beta-SnS in Cmcm, +2.4% uniaxial strain along [001] | rev-vdW-DF2 | longest distance from S to its first shell of neighbours 2.926 Å | mean transverse strain -0.701 %
perovskite-type RbNbO3 in Amm2, +1.2% uniaxial strain along [001] | GGA-PBEsol (remark: without LO-TO splitting) | highest zone-center phonon frequency 612 cm-1
fluorite-type CoSi2 in Fm-3m, -1.5% biaxial strain in the (001) plane | PET-OMat-S (machine-learned potential) | energy relative to the unstrained cell 5.040 meV/atom | mean in-plane stress, positive in tension -3.947 GPa
ordered Hf₀.₅Zr₀.₅H₂ in R3̄m | r²SCAN | density of states within about 0.4 eV of the Fermi level 0.262 states/eV per atom
NaAg₂ in Fd3̄m | MACE-MPA-0 (machine-learned potential) | lowest optical phonon at the zone centre (negative if imaginary) 56.57 cm⁻¹
RhNiCu in I4mm, +2% biaxial strain in the (001) plane, other dimensions held | LDA | density of states within about 0.2 eV of the Fermi level 1.588 states/eV per atom | mean Fermi velocity 2.280 10⁵ m/s | spin polarisation near the Fermi level -24.60 % | largest spin moment on one atom 0.521 μB
ordered Cs₀.₅Rb₀.₅AgF₃ in P4/mmm, P4/mmm order with 33% unlike pairs | LDA | density of states within about 0.4 eV of the Fermi level 0.254 states/eV per atom
BaSc₂ZrS₄ in C2/m, -0.75% biaxial strain in the (001) plane | MACE-MPA-0 (machine-learned potential) | energy relative to the unstrained cell 0.970 meV/atom | mean in-plane stress, positive in tension -0.936 GPa
NaAgNb₂O₆ in R3, at 2 GPa | MACE-MPA-0 (machine-learned potential) | volume 12.5 Å³/atom
ordered AlSe₀.₅S₀.₅ in P6̄m2, at 1 GPa | LDA | volume 21.6 Å³/atom
Mg3In2N4 in C2/c | GGA-PBE | density 4.780 g/cm³ | mean distance to the nearest neighbour 2.109 Å | lattice constant a 11.54 Å | lattice constant b 7.253 Å | lattice constant c 5.963 Å | β of the conventional cell 93.41 °
ZrTiSnTe6, sheet | GGA-PBEsol | mean distance to the nearest neighbour 2.814 Å | height between the outermost atoms 3.606 Å | lattice constant a 3.854 Å | lattice constant b 20.64 Å | mean distance from the Te site to its 3 nearest neighbours 2.862 Å